Computed values

Task: estimate the SG4 result for Ba2IrO4 [I4/mmm] (-1% isotropic strain within the (110) plane).
Answer: volume 14.8 Å³/atom